crystal & case & functional & remark & vacuum level offset ΔE$_{vac}$ (positive polar face minus negative polar face) [eV] \\
\hline
Pca2_1 ZrO$_2$ (011) slab in vacuum (8 cation layers) & polar axis along c, under -1.5% biaxial strain, 1 OH⁻ adsorbed on the positive surface and 1 H⁺ on the negative surface per 37 Å² cell & r2SCAN+rVV10 & not checked against measurements; sensitive to the arrangement of H & 0.88 \\
Pca2_1 Hf$_{0.5}$Zr$_{0.5}$O$_2$ (001) slab in vacuum (6 cation layers) & polar axis ∥ c, alternating Hf/Zr planes, 4 H$_2$O added per face per 26 Å², +/− faces from as-cut P & LDA on r2SCAN+rVV10 geometries & not checked against measurements; the film left that phase as it relaxed, and what it became depends on the search; some molecules are loosely bound and turn easily; sensitive to the arrangement of H & 0.01 \\